DFT results

Within r2SCAN on HSE06 geometries, B on Al's site next to Be on Al's site in wurtzite AlN in P63mc (charge 0, spin 1/2, about C1 symmetry, nucleus: N with 1 B at 1.60 Å and 2 Al at 1.95 to 1.96 Å, with the most spin) is found to have a ¹⁴N nuclear quadrupole coupling constant of 4.77 MHz and a N↑ − N↓ in the atom's Voronoi cell of 0.772 electrons.
Within r2SCAN on HSE06 geometries, a vacancy–Zn defect pair (VGa–ZnGa) in GaN (charge -1, spin 3/2, about C1 symmetry, nucleus: N with 3 Ga at 1.93 Å, 3.54 Å from the atom with the most spin) is found to have a ¹⁴N nuclear quadrupole coupling constant of 3.33 MHz and a N↑ − N↓ in the atom's Voronoi cell of 0.742 electrons.
Si incorporated on the B sublattice (SiB) in cubic BN (charge 0, spin 1/2, about C3v symmetry, nucleus: N with 4 B at 1.57 Å, 4.67 Å from the atom with the most spin) was studied in r2SCAN on HSE06 geometries (remark: this charge is never the stable one; the cell is far too small for this state), where its ¹⁴N nuclear quadrupole coupling constant equals -0.04 MHz and its N↑ − N↓ in the atom's Voronoi cell equals 0.004 electrons.
Pd incorporated on the Si sublattice (PdSi) in β-Si3N4 (charge -3, spin 1/2, about C1 symmetry, nucleus: N with 3 Si at 1.72 to 1.77 Å, 4.73 Å from the atom with the most spin) was studied in r2SCAN on HSE06 geometries, where its ¹⁴N nuclear quadrupole coupling constant equals -2.27 MHz and its N↑ − N↓ in the atom's Voronoi cell equals 0.013 electrons.
Within r2SCAN on HSE06 geometries, Co incorporated on the Si sublattice (CoSi) in sinoite (Si2N2O) (charge 0, spin 5/2, about C1 symmetry, nucleus: N with 2 Si at 1.71 to 1.72 Å and 1 Co at 1.84 Å, 1.84 Å from the atom with the most spin) (remark: the sign means little, as η is near 1) is found to have a ¹⁴N nuclear quadrupole coupling constant of 0.25 MHz.
Al on Si's site next to N on O's site in ZrSiO4 in I41/amd (charge +3, spin 1/2, about C1 symmetry, nucleus: N with 1 O at 1.16 Å, part of the defect and with the most spin) was studied in r2SCAN on HSE06 geometries, where its ¹⁴N nuclear quadrupole coupling constant equals 6.87 MHz and its N↑ − N↓ in the atom's Voronoi cell equals 0.693 electrons.
A N–N defect pair (NO–NO) in monoclinic ZrO2 (charge +2, spin 1, on the O site with 3 Zr at a mean 2.09 Å and the O site with 3 Zr at a mean 2.09 Å, about C1 symmetry, nucleus: N with 1 N at 1.26 Å and 2 Zr at 2.23 to 2.28 Å, part of the defect and with the most spin) was studied in PBEsol on HSE06 geometries (remark: the ground state is unsure; the sign means little, as η is near 1), where its ¹⁴N nuclear quadrupole coupling constant equals 0.55 MHz.